Crystal	System	Method	Calculated lowest direct band-gap energy E$_{dir}$ [eV]
cubic cesium lead tribromide	-3% axial strain in the [110] direction	GW (G0W0 from PBE)	2.251
matlockite-type CaFCl	-	HSEsol	7.167